Calculated properties

With r²SCAN, we obtain for L12 Ni3Fe in Pm-3m (-3% uniaxial strain along [110]) a min. optical phonon freq. at Γ (imag. as negative) of 211.5 1/cm. Calculations on MgHf$_{2}$Au$_{3}$ intermetallic in P4/mmm, no. 123 (pressure: 10 GPa) with N12 yield a min. optical phonon freq. at Γ (imag. as negative) of 71.55 1/cm. With GGA-PBEsol, we obtain for HgCd2Te3 in Pmn21 a min. optical phonon freq. at Γ (imag. as negative) of 21.26 1/cm, a direction-averaged lattice contribution to the thermal conductivity at 300 K of 1.726 W m⁻¹ K⁻¹ and an isotropic average of the lattice thermal conductivity tensor at 300 K in the absence of isotopic disorder of 1.735 W m⁻¹ K⁻¹. Calculations on Mg$_{2}$HgZn$_{3}$Se$_{6}$ (magnesium mercury zinc selenide) in P3m1, no. 156 with r²SCAN yield a min. optical phonon freq. at Γ (imag. as negative) of 20.96 1/cm, a direction-averaged lattice contribution to the thermal conductivity at 300 K of 2.784 W m⁻¹ K⁻¹, a lattice thermal conductivity κ$_{⊥}$ (normal to c) at 300 K of 3.771 W m⁻¹ K⁻¹ and an isotropic average of the lattice thermal conductivity tensor at 300 K in the absence of isotopic disorder of 2.927 W m⁻¹ K⁻¹. With PET-OMat-S (machine-learned potential), we obtain for Ga$_{3}$InPSb$_{3}$ in Pmm2, no. 25 (cell parameters taken from InAl$_{3}$PSb$_{3}$) a min. optical phonon freq. at Γ (imag. as negative) of 36.54 1/cm. Calculations on NiGaSn in F-43m with N12 yield a min. optical phonon freq. at Γ (imag. as negative) of 156.7 1/cm. Calculations on Ca2Pb3O8 in C2/m (at 15 GPa) with GGA-PBEsol yield a min. optical phonon freq. at Γ (imag. as negative) of 62.84 1/cm, a mean high-frequency relative permittivity of 4.561 and a polarization-averaged long-wavelength refractive index of 2.136. With GAM, we obtain for strontium peroxide in Cmcm, no. 63 (uniaxially strained by -3% along [100]) a min. optical phonon freq. at Γ (imag. as negative) of 67.82 1/cm, a mean high-frequency relative permittivity of 2.788 and a polarization-averaged long-wavelength refractive index of 1.670. With HSE06+D3, we obtain for HgO in P3221 (+2.4% uniaxial strain along [0001]) a min. optical phonon freq. at Γ (imag. as negative) of 32.74 1/cm. Calculations on TiPt2Ni in P4/mmm with HSE yield a min. optical phonon freq. at Γ (imag. as negative) of 96.27 1/cm. Calculations on Cd$_{3}$Se$_{3}$TeZn in P3m1, no. 156 with GGA-PBEsol yield a min. optical phonon freq. at Γ (imag. as negative) of 27.28 1/cm, a direction-averaged lattice contribution to the thermal conductivity at 300 K of 6.136 W m⁻¹ K⁻¹, a lattice thermal conductivity κ$_{⊥}$ (normal to c) at 300 K of 6.385 W m⁻¹ K⁻¹ and an isotropic average of the lattice thermal conductivity tensor at 300 K in the absence of isotopic disorder of 6.254 W m⁻¹ K⁻¹. Calculations on CaAg$_{2}$Ge$_{2}$ (calcium silver germanide) in I4/mmm, no. 139 (uniaxially strained by -1% along [110]) with GGA-PBEsol yield a min. optical phonon freq. at Γ (imag. as negative) of 63.87 1/cm.